{"compound": "zirconium triselenide", "space_group": "#11", "system": "-3% biaxial strain in the (001) plane", "method": "SCAN+rVV10", "density of states within about 0.2 eV of the Fermi level [states/eV per atom]": 0.086, "energy relative to the unstrained cell [meV/atom]": 18.09, "mean in-plane stress, positive in tension [GPa]": -4.091}
{"compound": "Ta2FeCoPt4", "space_group": "#65", "method": "hybrid DFT (HSE06)", "density of states within about 0.2 eV of the Fermi level [states/eV per atom]": 0.212, "spin polarisation near the Fermi level [%]": -25.46, "largest spin moment on one atom [μB]": 2.899}